Within PBEsol, amorphous W45B30N25 (melt-quenched) (remark: some light atoms bonded to each other; a learned potential made the glass) is found to have a mass density ρ of 13.4 g cm⁻³.
wurtzite Al0.75Sc0.25N with Y on 16.7% of the cation sites ((0001) film at -3% biaxial strain, one quasi-random Al28Sc12Y8N48 cell) was studied in r2SCAN+rVV10, where its theoretical density equals 3.859 g cm⁻³, its effective polar phonon frequency (⊥ c) equals 577 cm⁻¹ and its effective polar phonon frequency along the c axis equals 492 cm⁻¹.
Within r2SCAN+rVV10, wurtzite AlN:Sc with 25% cation substitution and Sc columns running along the c axis (σ = 0, Al<sub>36</sub>Sc<sub>12</sub>N<sub>48</sub> supercell) is found to have a theoretical density of 3.365 g cm⁻³, an effective polar phonon frequency (⊥ c) of 628 cm⁻¹ and an effective polar phonon frequency along the c axis of 519 cm⁻¹.
polar o-Hf<sub>0.5</sub>Zr<sub>0.5</sub>O<sub>2</sub> with 6.25% of the cations replaced by Ti ((001) film, in-plane biaxial strain +3%, a single quasi-random Hf<sub>15</sub>Zr<sub>15</sub>Ti<sub>2</sub>O<sub>64</sub> configuration) was studied in r2SCAN+rVV10, where its theoretical density equals 7.712 g cm⁻³ and its effective frequency of the polar lattice vibrations equals 264 cm⁻¹.
Within r2SCAN+rVV10, Ti-substituted ZrO<sub>2</sub> (monoclinic, P21/c) with a Ti cation fraction of 6.25% (in-plane cell vectors of the polar phase's (001) plane scaled by -1% biaxial strain, own orientation of lowest energy, one special quasi-random Zr<sub>30</sub>Ti<sub>2</sub>O<sub>64</sub> cell) is found to have a theoretical density of 5.874 g cm⁻³ and an effective frequency of the polar lattice vibrations of 351 cm⁻¹.
Within r2SCAN+rVV10, Mg- and Ta-codoped o-HfO<sub>2</sub> (Pca2₁), Mg at 6.25% and Ta at 12.5% of the cation sublattice (zero stress, one Hf<sub>26</sub>Ta<sub>4</sub>Mg<sub>2</sub>O<sub>64</sub> special quasirandom structure (SQS)) is found to have a theoretical density of 10.206 g cm⁻³ and an effective frequency of the polar lattice vibrations of 306 cm⁻¹.
Randomly placed Ni vacancies in NiSi (Pnma) (6.2 per 100 lattice sites, or 12% of the Ni sites) was studied in PBEsol (remark: a cell changed shape, which a film might not allow), where its calculated density equals 5.75 g cm⁻³ and its volume change relative to the perfect crystal with the same number of lattice sites (uncertainty at least 0.5 percentage points) equals -3.0 %.
Within rev-vdW-DF2, solid Zr2(C6H15NSi)2(NMe2)4 (C6H15NSi has SMILES CC(C)(C)[Si](C)(C)[N-2]) (molecular crystal, space group P21/c, 2 formula units per primitive cell) is found to have a density ρ of 1.328 g cm⁻³, a unit cell dimension along the unique axis of 13.539 angstrom and a lowest zone-center optical phonon frequency of 15 cm⁻¹.